## BiIn$_4$Sb$_3$ in P-43m, +1.6% uniaxial strain along [001]
GGA-PBEsol results
atomic volume: 35.6 A^3/atom

## GaCuBaSi$_2$ in I-4m2
MS-B86bl results
atomic volume: 19.8 A^3/atom